First-principles data

r2SCAN run on Zr3Ag5(110) surface (P4/mmm), t_film = 7.1 Å finished: density of states within about 0.2 eV of the Fermi level = 0.690 states/eV per atom
rMS-RPBEl run on VCr2Mn (F-43m), (110) surface, 8.0 Å film (remark: doubtful: the run may have ended in a false, metastable or unconverged electronic or spin state) finished: density of states within about 0.2 eV of the Fermi level = 0.797 states/eV per atom, spin polarisation near the Fermi level = 8.73 %, largest spin moment on one atom = 3.693 μB
r²SCAN+D3(BJ)-ATM+SOC run on Nb2Pt(101) surface (I4/mcm), t_film = 8.0 Å finished: density of states within about 0.2 eV of the Fermi level = 0.902 states/eV per atom
HSE06 run on Mg3VRh4 (P4/mmm) (remark: doubtful: the run may have ended in a false, metastable or unconverged electronic or spin state) finished: density of states within about 0.2 eV of the Fermi level = 0.396 states/eV per atom, spin polarisation near the Fermi level = 27.31 %, largest spin moment on one atom = 1.137 μB
rev-vdW-DF2 run on rock salt tantalum carbide (Fm-3m) finished: density of states within about 0.2 eV of the Fermi level = 0.312 states/eV per atom, mean Fermi velocity = 9.606 10⁵ m/s
HSE06 run on PdAu3In2(001) surface (C2/m), t_film = 8.9 Å (remark: doubtful) finished: density of states within about 0.2 eV of the Fermi level = 0.267 states/eV per atom
r2SCAN run on CrMn2Al(110) surface (P4/mmm), t_film = 6.0 Å (remark: doubtful) finished: density of states within about 0.2 eV of the Fermi level = 0.464 states/eV per atom, spin polarisation near the Fermi level = -10.36 %, largest spin moment on one atom = 3.124 μB
PBEsol run on RuInO4, (001) film, about 8 Å thick (on the ordered crystal's own axes) (remark: not the ground state) finished: density of states within about 0.2 eV of the Fermi level = 0.332 states/eV per atom, spin polarisation near the Fermi level = -60.95 %, largest spin moment on one atom = 1.268 μB